Calculations on Ca3La2Ni7 (R3m) with r²SCAN+rVV10 yield a V/N of 22.4 A^3/atom.

Calculations on Fe9Ni2Ga (P-3m1) with DFT (r2SCAN) yield a V/N of 11.8 A^3/atom.